Computed values

[PBEsol] wurtzite indium phosphide in P6_3mc, biaxially strained by -1% in the (0001) plane: relative change in the (0001) interplanar spacing = 0.576 %
[PBE] Ge2SbAlS5, sheet, -1.6% biaxial strain in its plane (remark: doubtful): electron affinity = 4.1 eV